Task: estimate the r2SCAN result for Ni5GeAs (space group P4/mmm).
Answer: average volume per atom 11.9 Å³ per atom

Task: estimate the r²SCAN, harmonic result for Heusler Cu₂MnSn.
Answer: lowest optical phonon frequency ω_opt(Γ) in r2SCAN (< 0 if imaginary) 124 1/cm, frequency of the top phonon branch at Γ at the r2SCAN level, ignoring LO-TO splitting 181 1/cm, r2SCAN frequency of the softest cell-doubling mode (imaginary shown as negative) -31 1/cm, phonon ω_min (r2SCAN, negative if imaginary, else 0) -31 1/cm and maximum phonon frequency (r2SCAN) 212 1/cm

Q: What does r2SCAN give for orthorhombic cesium calcium iodide?
A: The magnetic moment is 0.00 Bohr magnetons per atom.

Task: estimate the HSE06 result for LiMgAs (space group F-43m).
Answer: theoretical Eg 2.12 eV

Q: What does the RPA on the spins' coupling (on r²SCAN+U's orbitals) give for Mn3(AsO4)2 (space group P21/c)?
A: The RPA ferromagnetic stabilization energy is -8 meV per magnetic atom.

Q: What does r2SCAN give for Be1 Cd1 Ge2 P4 (space group I4̄)?
A: The elastic shear modulus is 51 GPa and the Young modulus is 127 GPa.

Task: estimate the PBEsol result for Au3 La1 Sr1 (space group Cmcm).
Answer: average volume per atom 25.9 Å³ per atom

Q: What does DD-RSH-CAM with spin-orbit coupling give for zinc rhodium oxide (ZnRh₂O₄) (space group Fd3̄m)?
A: The theoretical Eg is 3.72 eV.
Measurements on it find a band gap of 2.1 eV (normal spinel, approximate value, ligand-field gap).

Q: What does r2SCAN give for Ta2MnFe3 (space group P63/mmc)?
A: The largest atomic magnetic moment is 2.60 Bohr magnetons, the μ_0M_s is 0.30 T, the abs((N_↑ − N_↓)/(N_↑ + N_↓)) at EF is 1 % and the energy advantage of parallel spin alignment over the best alternative arrangement is -25.4 meV per magnetic atom.

Task: estimate the r²SCAN+rVV10 result for Mg₃SiO₄F₂ norbergite.
Answer: elastic shear modulus 74 GPa and Young modulus 186 GPa

Task: estimate the r²SCAN+rVV10 result for La3 S6 Sn1 (space group Cmc2₁).
Answer: ρ 4.56 g cm⁻³, energy relative to competing phases 76 meV per atom, E_coh 5.42 eV atom⁻¹ and DOS at EF 0.13 per eV per atom

Q: What does r2SCAN give for Co1 Fe2 Sn1 (space group F4̄3m)?
A: The magnetic moment is 1.59 Bohr magnetons per atom.

Task: estimate the r2SCAN result for La1 Ni1 O6 Ru1 Sr1 (space group Pc).
Answer: bulk modulus B 162 GPa

Task: estimate the r2SCAN result for the (111) surface of Pt2V8O15 (space group C2/c) (remark: perhaps lowered by a distortion).
Answer: γ_surf 1.00 J m-2

Q: What does r²SCAN+rVV10 give for β-silicon nitride?
A: The ρ is 3.21 g cm⁻³, the energy relative to competing phases is -519 meV per atom and the E_coh is 6.15 eV atom⁻¹.
When it is measured, the density is 3.21 g/cm³ (β, X-ray). When Si3N4 (α, P31c) is measured, the cohesive energy is 3993.2 kJ/mol.

Task: estimate the r2SCAN result for CuAu-ordered InGaP₂.
Answer: average volume per atom 22.9 Å³ per atom